First-principles data

Pb2ZrTaO6 [Fm-3m, cubic] (in the Pb2TaTiO6 lattice) was studied in DFT-PBEsol, where its DOS at the Fermi level equals 0.391 states/eV per atom.
Within DFT (r2SCAN), TiSi2 [Fm-3m, cubic] is found to have a DOS at the Fermi level of 1.295 states/eV per atom and a mean Fermi velocity ⟨vF⟩ of 3.350 10⁵ m/s.
WTiO4 [Cmmm, orthorhombic] was studied in DFT (LDA), where its DOS at the Fermi level equals 0.558 states/eV per atom, its Voigt–Reuss–Hill shear modulus equals 114.8 GPa and its VRH Young's modulus equals 302.4 GPa.
VMoSe4 [P-6m2, hexagonal] (at a pressure of 6 GPa) was studied in DFT (LDA), where its DOS at the Fermi level equals 0.578 states/eV per atom and its maximum spin magnetic moment on a single atom equals 0.001 μ_B.